Simulation summary

* gas-phase dissociative ionization e⁻ + BBr3(OMe2) → BBr3 + Me2O⁺ + 2 e⁻: CCSD(T)//ωB97X-D3(BJ) (remark: not checked against measurements) minimum energy thermochemically required for the reaction at 0 K 10.55 eV
* gas-phase EI fragmentation SiBr2I + e⁻ → [SiBrI]⁺ + Br + 2e⁻: r2SCAN-D4//ωB97X-D3(BJ) (remark: not checked against measurements) minimum energy thermochemically required for the reaction at 0 K 11.23 eV
* CHF2⁺ + CHF + 2e⁻ channel in electron ionization of gas-phase CHF2CHF, parent molecule: 1,2,2-trifluoroethyl radical: PBE0-D3(BJ)//ωB97X-D3(BJ) (remark: not checked against measurements) minimum energy thermochemically required for the reaction at 0 K 12.74 eV
* the gas-phase dissociative ionization e⁻ + SiH2(nBu) → SiH(nBu) + H⁺ + 2 e⁻: r2SCAN-D4//ωB97X-D3(BJ) (remark: not checked against measurements) minimum energy thermochemically required for the reaction at 0 K 16.63 eV
* dissociative electron capture by gaseous TiFCl3 to give TiFCl2 + Cl⁻: B2GP-PLYP-D3(BJ)//ωB97X-D3(BJ) (remark: not checked against measurements) minimum energy thermochemically required for the reaction at 0 K 0.47 eV
* the gas-phase dissociative electron attachment e⁻ + N2H4 → NH2⁻ + NH2, parent molecule: hydrazine: B2GP-PLYP-D3(BJ)//ωB97X-D3(BJ) (remark: not checked against measurements) minimum energy thermochemically required for the reaction at 0 K 1.98 eV
* gas-phase electron-impact dissociative ionization GeCl4 + e⁻ → Cl⁺ + GeCl3 + 2e⁻: ωB97M-V//ωB97X-D3(BJ) (remark: not checked against measurements) minimum energy thermochemically required for the reaction at 0 K 16.76 eV
* gas-phase dissociative ionization e⁻ + MoCpMe2 → MoMe2 + Cp⁺ + 2 e⁻: r2SCAN-D4//ωB97X-D3(BJ) (remark: not checked against measurements; a ground state's spin is unsure) minimum energy thermochemically required for the reaction at 0 K 11.21 eV
* gas-phase dissociative ionization e⁻ + c-C3F6O → C2F3O⁺ (SMILES F[C]1OC1(F)F) (rearranged) + CF3 + 2 e⁻, parent molecule: hexafluoropropylene oxide: r2SCAN-D4//ωB97X-D3(BJ) minimum energy thermochemically required for the reaction at 0 K 11.83 eV
* gas-phase ion-pair formation e⁻ + Si(GeH3)(OMe)3 → Si(GeH3)(OMe)2⁺ + OCH3⁻ + e⁻: B2GP-PLYP-D3(BJ)//ωB97X-D3(BJ) (remark: not checked against measurements) minimum energy thermochemically required for the reaction at 0 K 9.43 eV
* gas-phase ion-pair formation e⁻ + HfCp2Br → HfCp2⁺ + Br⁻ + e⁻: PBE0-D3(BJ)//ωB97X-D3(BJ) (remark: not checked against measurements) minimum energy thermochemically required for the reaction at 0 K 6.80 eV
* appearance of S⁺ from gas-phase SO under electron impact (co-products: O + 2 e⁻): PBE0-D3(BJ)//ωB97X-D3(BJ) (remark: not checked against measurements) minimum energy thermochemically required for the reaction at 0 K 15.80 eV